Simulation summary

Compound; Method; Remark; log10 of the forward rate constant in s⁻¹ at 200 °C; log10 of the forward rate constant in s⁻¹ at 300 °C; log10 of the forward rate constant in s⁻¹ at 400 °C; Common logarithm of the rate constant of the back reaction in s⁻¹ per site, at 300 °C and unit coverages
RhH(ads) → Rh(ads) + H(ads) on mixed Al/Rh-terminated RhAl(110); harmonic transition-state theory on rev-vdW-DF2; this method missed its lab check on barriers; 11.6; 11.9; 12.1; 11.9